Computed values

tetragonal lanthanum oxychloride (P4/nmm, no. 129), sulfur substitutional on chlorine (SCl), on 1 of 16 sublattice sites by r²SCAN => net spin moment of the cell 1 μB
ordered Hf₀.₂₅Zr₀.₇₅O₂ (P-4m2, no. 115), neutral zirconium vacancy (VZr) (site 1 of 2), cell size N_atoms = 48 by GGA-PBE => mean outward shift of the defect site's first shell of neighbours 0.104 Å, largest shift of a host atom 0.188 Å
HfVS₄ (C2/m, no. 12), sheet, 2 monolayers by r2SCAN+D3(BJ) => work function 6.15 eV
WTeMo₂O₁₂ (Cm, no. 8) by WC => calculated band gap 0.77 eV
La2Zn6SnGe2 (Amm2) by PET-OMat-S (machine-learned potential) => transverse speed of sound in a polycrystal 2.275 km/s, elastic Debye temperature 274.9 K
gamma-brass Ag₅Zn₈, magnesium substitutional on zinc (MgZn) (12-fold site), on 1 of 16 sublattice sites by LDA (remark: doubtful: it includes the strain energy of another functional's geometry) => substitution energy -0.36 eV
NbWTe₄ (Cm, no. 8), sheet, 2 monolayers by LDA => density of states within about 0.2 eV of the Fermi level 0.556 states/eV per atom
Si₂CGe (R3m, no. 160) by GGA-PBEsol => density of states within about 0.4 eV of the Fermi level 0.211 states/eV per atom